* orthorhombic CdTiO3 (space group Imma, No. 74), lattice parameters set to ZnTiO3 values: DFT-LDA mean electron mass 0.64 m_e
* orthorhombic Ba2PbAs2 (space group Cmc21, No. 36): DFT-LDA energy of formation -0.96 eV/atom
* hexagonal HfTaFe4 (space group P63mc, No. 186), biaxial ε∥ = +1.5%, (0001) plane: GGA-PBE strain normal to the (0001) plane -0.870 %
* D023 ZrAl3 (space group I4/mmm, No. 139), at 5 GPa: r²SCAN change in volume -4.085 %
* tetragonal ordered Sn0.5Ge0.5C7 (space group P-42m, No. 111): GGA-PBE (remark: doubtful) mean electron mass 0.46 m_e
* Bi2Ga2As3Br3, two-dimensional crystal: HSE06@PBE (remark: doubtful) ionization energy 5.93 eV
* BiSbSe3, two-dimensional crystal, under an in-plane biaxial strain of -1%: HSE theoretical smallest direct gap 1.503 eV
* rhombohedral SnGeSTe (space group R3m, No. 160), +3.38% shear, axes [1-100] and [0001]: DFT-LDA theoretical smallest direct gap 0.244 eV